{"formula": "an O vacancy with added 2 F near the interface of monoclinic HfO2(001) on amorphous SiO2", "case": "5.9 Å into the monoclinic HfO2 from interface 1", "xc": "hybrid DFT (HSE06)", "remark": "one site in one model; its depth differs with its charge; not checked against measurements", "energy required to remove 2 F as free atoms, with the charge staying at +2 [eV]": 6.43, "energy required to remove 2 F as free atoms, with the charge staying at +1 [eV]": 8.71, "energy required to remove 2 F as free atoms, with the charge staying at 0 [eV]": 11.38, "energy required to remove 2 F as free atoms, with the charge staying at -1 [eV]": 11.20, "energy required to remove 2 F as free atoms, with the charge staying at -2 [eV]": 11.12, "binding energy (positive if bound) relative to 2 free F atoms (Fermi level at the VBM of monoclinic HfO2) [eV]": 6.43}
{"formula": "defect complex V_O + 2 F near the heterointerface of an amorphous SiO2 film on amorphous InGaZnO4", "case": "0.3 Å into the a-SiO2 from interface 1", "xc": "DFT (r2SCAN)", "remark": "one site in one model; its depth differs with its charge; not checked against measurements", "energy required to remove 2 F as free atoms, with the charge staying at 0 [eV]": 10.08}